Calculations on a Si atom (bonded to 1 F at 1.58 Å, 1 O at 1.61 Å and 2 N at 1.72 to 1.76 Å; bonded to the added F; 1.8 Å into the amorphous Si4O5N2 from the interface) at a Si dangling bond (backed by two N and one O) with added F (charge 0; 2.4 Å into the amorphous Si4O5N2 from the interface) in a stack of (001)Si/Si4O5N2 structure with PBEsol ΔSCF on HSE06 geometries (remark: atoms' shifts narrowly missed their lab check; one small model of the interface; the frozen core made Si's shifts 12% too large in test molecules; includes this model's interface dipole) yield a core-level Si 2p binding-energy shift (relative to the mean line inside the Si without the defect) of 3.28 eV, an initial-state part of the Si 2p shift (relative to the mean line inside the Si without the defect) of 1.56 eV and a final-state (screening) part of the Si 2p shift (relative to the mean line inside the Si without the defect) of 1.72 eV.

Calculations on Ru(EtCp)2 adsorbed on amorphous Si3N4 with 4.3 NH2 and 4.3 NH per nm² (undissociated, 0.86 molecules/nm²) with ωB97M-V//r2SCAN+rVV10 (remark: not checked against measurements; one small patch, and a learned potential made the glass; the surface is metastable, as it has a lower form) yield an adsorption energy (negative if bound) of -1.06 eV.

With PBE0-D3(BJ), we obtain for the gas-phase reaction Ca(OiPr)2 → Ca(OH)(OiPr) + propene (remark: not checked against measurements) a reaction enthalpy at 298 K of 71.0 kJ/mol and a reaction entropy at 298 K and 1 bar of 169 J/(mol K).

With RPBE, we obtain for regular Al-O bond near the a-Al2O3/a-InGaZnO4 interface (0.1 Å into the amorphous InGaZnO4 from interface 1, total charge 0, reaction: Al-O + H2 → Al-H + H-O) (remark: one path at one site in one model; the bonds that change differ from those named; a doubtful saddle; no saddle lies above both ends; not checked against measurements) an energy of the transition state relative to the neutral site alone and H2 in the gas of 2.45 eV.